Within r2SCAN, triclinic ordered NbAs0.75P0.25 (space group P1, triclinic) (ordered, space group P1, 38% unlike pairs) is found to have a formation enthalpy of -0.87 eV/atom.
orthorhombic scandium lead bismuth oxide ScPb2BiO6 (space group Imm2, orthorhombic) was studied in PBE, where its V/N equals 15.1 Å³ per atom.
As measured, CdTe (F-43m) has a band gap of 1.5 eV (sphalerite, at Γ). Within LDA, zinc-blende CdTe (space group F-43m) is found to have a theoretical bandgap of 0.64 eV.
GaAl2PAs2 (space group P3m1) (-2.4% biaxial strain in the (0001) plane) was studied in RPBE, where its theoretical bandgap equals 1.13 eV.